First-principles data

At the LAK level, CdSiNCl [P3m1] shows a density of states within about 0.2 eV of the Fermi energy of 0.259 states/eV per atom.
At the DFT-PBE level, B2 PtTi [Pm-3m] shows a density of states within about 0.2 eV of the Fermi energy of 1.450 states/eV per atom.